Computed values

At the r2SCAN meta-GGA level, an In atom (with a share of the trapped electrons; neighbours O at 2.07, 2.16 and 2.28 Å; nearest metal In at 3.08 Å; 2.8 Å from the defect) at an O vacancy holding one H (charge -1; as H on metal; the missing O was bonded to 3 In and 1 Zn; nearest metals Zn at 1.8 Å, In at 2.2 Å, In at 2.7 Å, In at 2.8 Å and In at 3.4 Å) in amorphous oxide with a metal composition of In:Ga:Zn = 2:1:1 (remark: a learned potential made the glass; it may ionize in a larger cell; metals trap two of the electrons, and in HSE06 such forms are almost never as stable as charge +1) shows a change in s-orbital occupation in the atomic sphere relative to the same atom in the defect-free structure of 0.24.
According to r2SCAN meta-GGA, an In atom (with a share of the trapped electrons; neighbours O at 2.14, 2.20, 2.20, 2.23 and 2.31 Å; nearest metal Zn at 3.02 Å; 4.45 Å from the defect) at interstitial H (charge -1; as a hydroxyl; nearest metals Zn at 2.3 Å, Zn at 2.4 Å, In at 2.7 Å, Zn at 2.7 Å and Zn at 2.8 Å) in a-InZnO (In:Zn = 1:3) (remark: a learned potential made the glass; it may ionize in a larger cell; metals trap two of the electrons, and in HSE06 such forms are almost never as stable as charge +1) has a change in s-orbital occupation in the atomic sphere relative to the same atom in the defect-free structure of 0.05.
At the r2SCAN meta-GGA level, an In atom (with a share of the trapped electrons; neighbours O at 2.22, 2.25, 2.28 and 2.35 Å; nearest metal In at 3.03 Å; 1.52 Å from the defect) at an O vacancy (charge 0; the missing O was bonded to 2 In and 1 Ga; nearest metals In at 1.5 Å, In at 1.6 Å, Ga at 2.9 Å, Ga at 3.1 Å and In at 3.4 Å) in amorphous In-Ga-Zn oxide (In:Ga:Zn = 3:1:2) (remark: a learned potential made the glass; it may ionize in a larger cell; includes a lasting rearrangement of the glass) shows a change in s-orbital occupation in the atomic sphere relative to the same atom in the defect-free structure of 0.17.
At the r2SCAN meta-GGA level, a Ga atom (with a share of the trapped electrons; neighbours O at 1.85, 1.87 and 1.92 Å; nearest metal In at 2.78 Å; 1.47 Å from the defect) at an O vacancy (charge 0; the missing O was bonded to 1 In, 1 Ga and 1 Zn; nearest metals Ga at 1.5 Å, In at 1.9 Å, Zn at 2.2 Å, Ga at 3.3 Å and Ga at 3.4 Å) in underdense amorphous InGaZnO₄ of density 4.75 g/cm³ (remark: a learned potential made the glass) shows a change in s-orbital occupation in the atomic sphere relative to the same atom in the defect-free structure of 0.07.
At the r2SCAN meta-GGA level, a Zn atom (with a share of the trapped electrons; neighbours O at 1.98, 2.00 and 2.13 Å; nearest metal Zn at 2.56 Å; 1.74 Å from the defect) at an O vacancy (charge 0; the missing O was bonded to 4 Zn; nearest metals Zn at 1.7 Å, Zn at 1.9 Å, Zn at 2.1 Å, Zn at 2.8 Å and Zn at 2.9 Å) in a-InZnO (In:Zn = 1:5) (remark: a learned potential made the glass; it may ionize in a larger cell) shows a change in s-orbital occupation in the atomic sphere relative to the same atom in the defect-free structure of 0.06.
According to r2SCAN meta-GGA, a Zn atom (with a share of the trapped electrons; neighbours O at 1.93, 2.03 and 2.17 Å; nearest metal Zn at 2.41 Å; 2.7 Å from the defect) at interstitial H (charge -1; as a hydroxyl; nearest metals Zn at 2.3 Å, Zn at 2.4 Å, Zn at 2.5 Å, In at 2.5 Å and Zn at 2.7 Å) in amorphous oxide with a metal composition of In:Ga:Zn = 2:1:3 (remark: a learned potential made the glass; it may ionize in a larger cell; metals trap two of the electrons, and in HSE06 such forms are almost never as stable as charge +1; includes a lasting rearrangement of the glass) has a change in s-orbital occupation in the atomic sphere relative to the same atom in the defect-free structure of 0.10.
At the r2SCAN meta-GGA level, a Zn atom (with a share of the trapped electrons; neighbours O at 1.82, 1.87 and 1.90 Å; nearest metal Zn at 2.89 Å; 3.33 Å from the defect) at an O vacancy (charge 0; the missing O was bonded to 3 In and 1 Zn; nearest metals Zn at 1.8 Å, In at 2.0 Å, In at 2.5 Å, In at 2.7 Å and Zn at 2.8 Å) in a-InZnO (In:Zn = 1:1) (remark: a learned potential made the glass) shows a change in s-orbital occupation in the atomic sphere relative to the same atom in the defect-free structure of 0.05.
At the r2SCAN meta-GGA level, an In atom (with a share of the trapped electrons; neighbours O at 2.09, 2.25 and 2.32 Å; H at 2.21 Å; nearest metal In at 2.88 Å; 1.92 Å from the defect) at an O vacancy holding one H (charge -1; as H on metal; the missing O was bonded to 3 In; nearest metals In at 1.9 Å, In at 2.2 Å, In at 2.4 Å, In at 2.5 Å and Ga at 3.6 Å) in amorphous oxide with a metal composition of In:Ga:Zn = 5:1:6 (remark: a learned potential made the glass; it may ionize in a larger cell; metals trap two of the electrons, and in HSE06 such forms are almost never as stable as charge +1; includes a lasting rearrangement of the glass) shows a change in s-orbital occupation in the atomic sphere relative to the same atom in the defect-free structure of 0.16.
According to r2SCAN meta-GGA, a Zn atom (with a share of the trapped electrons; neighbours O at 1.94, 1.99 and 2.17 Å; nearest metal In at 2.54 Å; 3.84 Å from the defect) at interstitial H (charge -1; as a hydroxyl; nearest metals Zn at 2.4 Å, In at 2.5 Å, Zn at 2.7 Å, Zn at 2.7 Å and In at 2.9 Å) in amorphous oxide with a metal composition of In:Ga:Zn = 2:1:2 (remark: a learned potential made the glass; metals trap two of the electrons, and in HSE06 such forms are almost never as stable as charge +1; includes a lasting rearrangement of the glass) has a change in s-orbital occupation in the atomic sphere relative to the same atom in the defect-free structure of 0.07.
According to r2SCAN meta-GGA, an In atom (with a share of the trapped electrons; neighbours O at 2.11, 2.15, 2.17 and 2.31 Å; nearest metal In at 2.97 Å; 2.84 Å from the defect) at interstitial H (charge -1; as a hydroxyl; nearest metals In at 2.4 Å, Zn at 2.6 Å, In at 2.8 Å, In at 2.8 Å and In at 3.1 Å) in amorphous oxide with a metal composition of In:Ga:Zn = 4:1:1 (remark: a learned potential made the glass; metals trap two of the electrons, and in HSE06 such forms are almost never as stable as charge +1; includes a lasting rearrangement of the glass) has a change in s-orbital occupation in the atomic sphere relative to the same atom in the defect-free structure of 0.07.
At the r2SCAN meta-GGA level, an In atom (with a share of the trapped electrons; neighbours O at 2.07, 2.11 and 2.13 Å; nearest metal In at 3.17 Å; 3.86 Å from the defect) at an O vacancy holding one H (charge -1; as H on metal; the missing O was bonded to 3 In; nearest metals In at 2.1 Å, In at 2.1 Å, In at 3.1 Å, In at 3.6 Å and Ga at 3.7 Å) in amorphous oxide with a metal composition of In:Ga:Zn = 10:1:1 (remark: a learned potential made the glass; it may ionize in a larger cell; metals trap two of the electrons, and in HSE06 such forms are almost never as stable as charge +1; includes a lasting rearrangement of the glass) shows a change in s-orbital occupation in the atomic sphere relative to the same atom in the defect-free structure of 0.14.
At the r2SCAN meta-GGA level, an In atom (with a share of the trapped electrons; neighbours O at 2.06, 2.17, 2.24 and 2.43 Å; nearest metal Ga at 2.57 Å; 4.96 Å from the defect) at an O vacancy holding one H (charge -1; as H on metal; the missing O was bonded to 2 Ga and 1 Zn; nearest metals Zn at 1.9 Å, Ga at 2.0 Å, Ga at 2.7 Å, Ga at 3.2 Å and In at 3.4 Å) in amorphous In-Ga-Zn oxide (In:Ga:Zn = 1:3:2) (remark: a learned potential made the glass; metals trap two of the electrons, and in HSE06 such forms are almost never as stable as charge +1) shows a change in s-orbital occupation in the atomic sphere relative to the same atom in the defect-free structure of 0.15.